Computed values

Formula & Symmetry & Theory & Modulus of elasticity in shear [GPa] & E [GPa] \\
\hline
MgNa2Si & P6_3/mmc & r2SCAN+rVV10 & 26 & 61 \\